Computed values

O₁₀SnTi₄ (P1̄) by DFT (r2SCAN) -> mean atomic volume 10.8 Å3/atom
La₂O₂S₃Sn (Pnma) by r2SCAN+rVV10 -> G-modulus 40 GPa, modulus of elasticity 101 GPa
Ag₂GeMgS₄ (I4̄) by hybrid DFT (HSE06) -> calculated energy band gap 2.42 eV
antiperovskite Eu₃OSn by DFT (r2SCAN) -> ρ_calc 7.82 g/cm^3, decomposition energy (negative if stable) -83 meV/atom, cohesive energy (E_coh) 4.27 eV atom⁻¹, DOS(EF) 0.46 per eV per atom
4H-Ag(202̄3) surface by DFT (r2SCAN) -> WF 4.28 eV; vs experiment: Ag (Fm-3m): work function = 4.7 eV (photoelectric)
RhPS (P213) by DFT (r2SCAN) -> ρ_calc 6.07 g/cm^3, decomposition energy (negative if stable) 17 meV/atom, cohesive energy (E_coh) 4.78 eV atom⁻¹; vs experiment: RhPS (pyrite type): density = 6.14 g/cm³ (298 K, X-ray density)
In₃Sr (P6₃/mmc) by DFT (r2SCAN) -> average energy of a set of vacancies 0.80 eV
Ca₅Sb₂Te₂ (C2/m) by hybrid DFT (HSE06) -> calculated energy band gap 1.06 eV